DFT results

formula  method  remark  d(Al_ads–Co_surf), shortest [Å]  minimum Al(ads)-Al(surf) bond distance [Å]  d(C_ads–Co_surf), shortest [Å]  d(C_ads–Al_surf), shortest [Å]  largest Al-C bond length inside the adsorbate [Å]  maximum C–C bond distance in the adsorbate [Å]
Al(CH3CH(CH2)CH3)Cp adsorbed on Al/Co-terminated CoAl(110)  rev-vdW-DF2  the program warned about an electronic state  2.45  2.56  2.07  2.23  2.24  1.54